Computed values

With r2SCAN+SOC, we obtain for substitutional Sb in bcc V (on 1 of 32 sublattice sites) a DOS near EF (about ±0.4 eV) of 1.429 states/eV per atom. Calculations on a Bi atom occupying a Ti lattice site (7-fold site) in Ti5Se4 (space group I4/m) (10% Bi-doped) with DFT-PBEsol yield a DOS near EF (about ±0.4 eV) of 0.713 states/eV per atom. With hybrid DFT (HSE06), we obtain for Sn substituting for In (site 1 of 3) in La2RhIn8 (space group Cmmm) (1 in 24) a DOS near EF (about ±0.4 eV) of 0.327 states/eV per atom. Calculations on Ag3AsO4 (space group P-43n) with MS1 yield a DOS near EF (about ±0.4 eV) of 0.294 states/eV per atom. Calculations on neutral antisite Mg on the Au sublattice in Mg4Au2Sn (space group R-3m) (calculated in a cell of 28 atoms) with r2SCAN+SOC yield a DOS near EF (about ±0.4 eV) of 0.306 states/eV per atom. With r2SCAN+rVV10, we obtain for Si4C (space group Imm2) a DOS near EF (about ±0.4 eV) of 0.057 states/eV per atom. With HSEsol, we obtain for Mg2PdZn5 (space group I4/mmm) a DOS near EF (about ±0.4 eV) of 0.256 states/eV per atom. Calculations on IrNi6Ag (space group P4/mmm) with HSE03 yield a DOS near EF (about ±0.4 eV) of 0.466 states/eV per atom, a spin polarization near the Fermi level of -50.29 % and a largest on-site spin moment of 0.988 μ_B. With TASK, we obtain for TaN (space group P-62m) a DOS near EF (about ±0.4 eV) of 0.087 states/eV per atom. Calculations on ZrTiTe4 (space group P2/m) with optPBE-vdW yield a DOS near EF (about ±0.4 eV) of 0.482 states/eV per atom. Calculations on Cd substituting for Al in cubic Laves phase LaAl2 (space group Fd-3m) (1 in 32) with r2SCAN+SOC yield a DOS near EF (about ±0.4 eV) of 0.514 states/eV per atom. Calculations on a neutral Zn-on-Al antisite (6-fold site) in Y3Zn2Al7 (space group R-3m) (48-atom cell) with DFT-PBEsol yield a DOS near EF (about ±0.4 eV) of 0.344 states/eV per atom. Calculations on MgScPd5Pt (space group I212121) with DFT (r2SCAN) yield a DOS near EF (about ±0.4 eV) of 0.796 states/eV per atom and a MgScPd6–MgScPt6 mixing energy (P4/mmm endmembers as reference) of -2.537 meV atom⁻¹. Calculations on neutral antisite Rh on the Ga sublattice in Y2RhGa6 (space group P-3) (calculated in a cell of 27 atoms) with rMS-RPBEl yield a DOS near EF (about ±0.4 eV) of 0.502 states/eV per atom. With TPSS, we obtain for a neutral Cr vacancy in ScTaCr4 (space group F-43m) (calculated in a cell of 24 atoms) a DOS near EF (about ±0.4 eV) of 0.969 states/eV per atom. With hybrid DFT (HSE06), we obtain for SnGe3 (space group R3m) a DOS near EF (about ±0.4 eV) of 0.041 states/eV per atom.